| formula | space group | method | result |
|---|---|---|---|
| IrTh2As2 | #194 | DFT-r2SCAN | DOS at the Fermi level (SOC included) 0.63 per eV per atom |
| OsPb2Tl2O6 | #12 | DFT-r2SCAN | DOS at the Fermi level (SOC included) 0.16 per eV per atom |
| Sr2NiSbN | P4/mmm | DFT-r2SCAN | DOS at the Fermi level (SOC included) 0.33 per eV per atom |
| Zn3Ir2MgGe2 | #156 | DFT-r2SCAN | DOS at the Fermi level (SOC included) 0.19 per eV per atom |
| Pt6Ba2BSb | #166 | DFT-r2SCAN | DOS at the Fermi level (SOC included) 0.41 per eV per atom |
| Al3Zn4AuLa2 | #115 | DFT-r2SCAN | DOS at the Fermi level (SOC included) 0.37 per eV per atom |
| ZrPd4Au3 | I4/mmm | DFT-r2SCAN | DOS at the Fermi level (SOC included) 0.49 per eV per atom |
| AgPtBa5 | #11 | DFT-r2SCAN | DOS at the Fermi level (SOC included) 0.90 per eV per atom |
| InAu6Y2 | #12 | DFT-r2SCAN | DOS at the Fermi level (SOC included) 0.34 per eV per atom |
| U3TiSb5 | P63/mcm | r²SCAN+rVV10 | DOS at the Fermi level (SOC included) 0.68 per eV per atom |
| MoTa4As4 | #87 | DFT-r2SCAN | DOS at the Fermi level (SOC included) 0.26 per eV per atom |
| Cr8W | #139 | DFT-r2SCAN | DOS at the Fermi level (SOC included) 0.16 per eV per atom; binding energy per atom relative to free atoms (SOC included) 3.87 eV atom⁻¹ |
| Pt5Ni7 | #12 | DFT-r2SCAN | DOS at the Fermi level (SOC included) 0.89 per eV per atom; binding energy per atom relative to free atoms (SOC included) 4.87 eV atom⁻¹ |
| Th5GeS4 | Immm | DFT-r2SCAN | DOS at the Fermi level (SOC included) 0.58 per eV per atom |
| Sn2Pd3Ni | #72 | DFT-r2SCAN | DOS at the Fermi level (SOC included) 0.21 per eV per atom |
| ordered W0.25Mo0.75 | #8 | DFT-r2SCAN | DOS at the Fermi level (SOC included) 0.46 per eV per atom |